1. orthorhombic Br5ClRb2V2 (space group Amm2, orthorhombic): r2SCAN (remark: not the ground state) highest Γ-point phonon frequency of the simulation cell 293.2 cm-1, maximum local spin moment 2.618 μB
2. rhombohedral Cl6GaOs (space group R-3m, rhombohedral): PBEsol (remark: not the ground state) highest Γ-point phonon frequency of the simulation cell 341.9 cm-1, maximum local spin moment 0.623 μB
3. CdSnSTe (space group Cm): PET-OMat-S (machine-learned potential) highest Γ-point phonon frequency of the simulation cell 244.6 cm-1
4. orthorhombic BiO2S2Sb (space group Cmcm, orthorhombic): LDA highest Γ-point phonon frequency of the simulation cell 522.7 cm-1